Simulation summary

| formula | symmetry | case | method | remark | result |
|---|---|---|---|---|---|
| monoclinic HfVS<sub>2</sub>Te<sub>2</sub> | P2/m, no. 10 | - | HSE06+D3(BJ) | - | density of states N(E) averaged over approximately E<sub>F</sub> ± 0.4 eV 0.301 states/eV per atom; spin polarization ratio near the Fermi energy 43.41 %; largest local magnetic moment (spin contribution) 1.729 Bohr magnetons |
| trigonal ordered HfS<sub>0.4</sub>Se<sub>1.2</sub>Te<sub>0.4</sub> | P3m1, no. 156 | - | rev-vdW-DF2 | - | density of states N(E) averaged over approximately E<sub>F</sub> ± 0.4 eV 0.202 states/eV per atom |
| hexagonal Hf<sub>2</sub>PdAl<sub>3</sub> | P6<sub>3</sub>/mmc, no. 194 | - | r2SCAN meta-GGA | - | density of states N(E) averaged over approximately E<sub>F</sub> ± 0.4 eV 0.736 states/eV per atom |
| orthorhombic Sc<sub>4</sub>Ga<sub>3</sub>Si | Pmm2, no. 25 | In<sub>Si</sub> center, 1 in 4 | HSE06 hybrid DFT | - | density of states N(E) averaged over approximately E<sub>F</sub> ± 0.4 eV 0.554 states/eV per atom |
| cubic PtZn<sub>7</sub> | Fm-3m, no. 225 | Ni<sub>Pt</sub> center, 1 in 4 | optB88-vdW | - | density of states N(E) averaged over approximately E<sub>F</sub> ± 0.4 eV 0.264 states/eV per atom |
| trigonal Sr<sub>3</sub>Cu<sub>2</sub>Zn<sub>2</sub>As<sub>4</sub> | P-3m1, no. 164 | Hg<sub>Cu</sub> center, 1 in 6 | DFT (PBEsol) | - | density of states N(E) averaged over approximately E<sub>F</sub> ± 0.4 eV 0.197 states/eV per atom |
| monoclinic La<sub>4</sub>CSe<sub>3</sub> | P2/c, no. 13 | - | r2SCAN+D3(BJ) | - | density of states N(E) averaged over approximately E<sub>F</sub> ± 0.4 eV 0.384 states/eV per atom |
| tetragonal La<sub>2</sub>Rh<sub>4</sub>ZnGa<sub>3</sub> | P-4m2, no. 115 | V<sub>Ga</sub><sup>0</sup> center (5-fold site), 30-atom cell | DFT (PBEsol) | - | density of states N(E) averaged over approximately E<sub>F</sub> ± 0.4 eV 0.493 states/eV per atom |
| hexagonal CoNb<sub>3</sub>S<sub>6</sub> | P6<sub>3</sub>22, no. 182 | Cu<sub>Co</sub> center, 1 in 4 | r2SCAN+rVV10 | - | density of states N(E) averaged over approximately E<sub>F</sub> ± 0.4 eV 0.421 states/eV per atom |
| monoclinic NbV<sub>7</sub>B<sub>8</sub> | C2, no. 5 | - | r2SCAN+D3(BJ) | - | density of states N(E) averaged over approximately E<sub>F</sub> ± 0.4 eV 0.340 states/eV per atom |
| tetragonal Sc<sub>2</sub>Pd<sub>9</sub>Te | P4/mmm, no. 123 | Se<sub>Te</sub> center, 1 in 4 | HSE06 hybrid DFT | - | density of states N(E) averaged over approximately E<sub>F</sub> ± 0.4 eV 0.322 states/eV per atom |
| orthorhombic GeSi<sub>4</sub>C | Imm2, no. 44 | V<sub>C</sub><sup>0</sup> center, 30-atom cell | DFT (PBEsol) | - | density of states N(E) averaged over approximately E<sub>F</sub> ± 0.4 eV 0.190 states/eV per atom |
| tetragonal Sr<sub>4</sub>Fe<sub>3</sub>IrSi<sub>4</sub> | P-4m2, no. 115 | - | r2SCAN meta-GGA | - | density of states N(E) averaged over approximately E<sub>F</sub> ± 0.4 eV 0.703 states/eV per atom |
| tetragonal LaScIn | P4/nmm, no. 129 | - | HSE06 hybrid DFT | - | density of states N(E) averaged over approximately E<sub>F</sub> ± 0.4 eV 0.986 states/eV per atom |
| trigonal TaV<sub>3</sub>Ga<sub>2</sub>C<sub>2</sub> | P3m1, no. 156 | - | HSE06 hybrid DFT | - | density of states N(E) averaged over approximately E<sub>F</sub> ± 0.4 eV 0.399 states/eV per atom; G<sub>H</sub> 131.2 GPa; aggregate Young's modulus Y (VRH) 322.2 GPa; c<sub>11</sub> 358.1 GPa; c<sub>12</sub> 88.30 GPa; c<sub>13</sub> 139.7 GPa |
| Mg4IrRhSn2 | P-6m2 | neutral Rh-on-Ir antisite, 32-atom cell | DFT (PBEsol) | - | density of states N(E) averaged over approximately E<sub>F</sub> ± 0.4 eV 0.389 states/eV per atom |
| cubic VRh<sub>3</sub> | Pm-3m, no. 221 | Fe<sub>V</sub> center, 1 in 8 | r2SCAN meta-GGA | - | density of states N(E) averaged over approximately E<sub>F</sub> ± 0.4 eV 0.706 states/eV per atom; spin polarization ratio near the Fermi energy 4.54 %; total spin moment m<sub>s</sub> of the cell 4.797 Bohr magnetons; largest local magnetic moment (spin contribution) 3.509 Bohr magnetons |
| orthorhombic LaIr<sub>2</sub>Al<sub>3</sub> | Cmcm, no. 63 | - | DFT (PBEsol) | - | density of states N(E) averaged over approximately E<sub>F</sub> ± 0.4 eV 0.469 states/eV per atom; G<sub>H</sub> 54.48 GPa; aggregate Young's modulus Y (VRH) 143.6 GPa; Poisson's ratio ν<sub>H</sub> in the Hill approximation 0.318; longitudinal wave velocity of the polycrystalline aggregate 4.705 km/s; polycrystalline transverse sound velocity 2.430 km/s |
| MgZn2-type BaMg<sub>2</sub> | - | V<sub>Mg</sub><sup>0</sup> center (6-fold site), 36-atom cell | r2SCAN meta-GGA | - | density of states N(E) averaged over approximately E<sub>F</sub> ± 0.4 eV 0.790 states/eV per atom |
| monoclinic Ti<sub>8</sub>C<sub>3</sub>N<sub>4</sub> | C2/m, no. 12 | - | HSE06 hybrid DFT | - | density of states N(E) averaged over approximately E<sub>F</sub> ± 0.4 eV 0.230 states/eV per atom |
| trigonal La<sub>2</sub>Pd<sub>6</sub>Sn | P-3, no. 147 | - | HSE12s | doubtful: the average over energy may be far from the value at the Fermi level itself, and can even change the other way | density of states N(E) averaged over approximately E<sub>F</sub> ± 0.4 eV 0.478 states/eV per atom |
| tetragonal YZrAs | I4/mmm, no. 139 | - | DFT (PBEsol) | - | density of states N(E) averaged over approximately E<sub>F</sub> ± 0.4 eV 0.806 states/eV per atom |
| trigonal dimolybdenum carbide (Mo<sub>2</sub>C) | P-31m, no. 162 | - | DFT (PBEsol) | - | density of states N(E) averaged over approximately E<sub>F</sub> ± 0.4 eV 0.682 states/eV per atom |
| americium oxybromide (AmOBr) | - | Y<sub>Am</sub> center in a sheet, 25% Y | r2SCAN meta-GGA | doubtful | density of states N(E) averaged over approximately E<sub>F</sub> ± 0.4 eV 0.627 states/eV per atom; spin polarization ratio near the Fermi energy 100 % |
| hexagonal niobium diselenide (NbSe<sub>2</sub>) | P6<sub>3</sub>/mmc, no. 194 | Ca<sub>Nb</sub> center (site 2 of 2), 1 in 12 | rVV10 | - | density of states N(E) averaged over approximately E<sub>F</sub> ± 0.4 eV 0.606 states/eV per atom |
| orthorhombic MnAl<sub>6</sub> | - | Sb<sub>Al</sub> center (site 1 of 3), 1 in 24 | rMS-RPBEl | - | density of states N(E) averaged over approximately E<sub>F</sub> ± 0.4 eV 0.292 states/eV per atom |
| tetragonal ScAg<sub>4</sub> | I4/m, no. 87 | Pb<sub>Ag</sub> center, 6.25% Pb | HISS | - | density of states N(E) averaged over approximately E<sub>F</sub> ± 0.4 eV 0.261 states/eV per atom |
| trigonal Y<sub>6</sub>CoSn<sub>2</sub> | P31m, no. 157 | - | DFT (PBEsol) | doubtful: the average over energy may be far from the value at the Fermi level itself, and can even change the other way | density of states N(E) averaged over approximately E<sub>F</sub> ± 0.4 eV 1.242 states/eV per atom |
| orthorhombic Sr<sub>2</sub>CuNi<sub>3</sub>Sb<sub>4</sub> | C222, no. 21 | - | optB86b-vdW | - | density of states N(E) averaged over approximately E<sub>F</sub> ± 0.4 eV 0.487 states/eV per atom |
| hexagonal TiCoSi | P-62m, no. 189 | Nb<sub>Ti</sub> center, 1 in 9 | BLYP | doubtful: the average over energy may be far from the value at the Fermi level itself, and can even change the other way | density of states N(E) averaged over approximately E<sub>F</sub> ± 0.4 eV 0.740 states/eV per atom |
| triclinic ordered NbPtS<sub>2</sub>Te<sub>0.5</sub>Se<sub>1.5</sub> | P1, no. 1 | - | r2SCAN+D3(BJ) | - | density of states N(E) averaged over approximately E<sub>F</sub> ± 0.4 eV 0.463 states/eV per atom; mixing energy relative to NbPtS<sub>2</sub>Se<sub>2</sub> and NbPtS<sub>2</sub>Te<sub>2</sub> in the Cm structure -7.843 meV/atom |
| tetragonal IrRh<sub>8</sub> | I4/mmm, no. 139 | Ir<sub>Rh</sub><sup>0</sup> center (next to 2 Ir and 10 Rh), 27-atom cell | DFT (PBEsol) | - | density of states N(E) averaged over approximately E<sub>F</sub> ± 0.4 eV 1.254 states/eV per atom |